Calculated properties

transition-state theory on r2SCAN on r2SCAN+rVV10 geometries predicts that one Ne atom in amorphous TiSi2O6 (remark: not checked against measurements; a learned potential made the glass; uncertain by an order of magnitude or more; a real film may be far more permeable) has a base-10 logarithm of the dilute-gas permeability P in mol/(m s Pa) at 25 °C, median across 5 cells of -22.0, a base-10 logarithm of the dilute-gas permeability P in mol/(m s Pa) at 200 °C, median across 5 cells of -18.9, a base-10 logarithm of the dilute-gas permeability P in mol/(m s Pa) at 400 °C, median across 5 cells of -17.4 and a base-10 logarithm of the dilute-gas permeability P in mol/(m s Pa) at 900 °C, median across 5 cells of -15.7. transition-state theory on r2SCAN+rVV10 predicts that one HF molecule in amorphous GeS₂ network (in the limiting constriction of one cell, whose centre lies 2.38 Å from the nearest atom of the undistorted network, shortest contact 2.01 Å for H···S) (remark: not checked against measurements; a learned potential made the glass; uncertain by an order of magnitude or more; a real film may be far more permeable) has a base-10 logarithm of the gas permeability of that cell in mol/(m·s·Pa) at 200 °C in the dilute limit of -14.5 and a base-10 logarithm of the gas permeability of that cell in mol/(m·s·Pa) at 400 °C in the dilute limit of -14.6.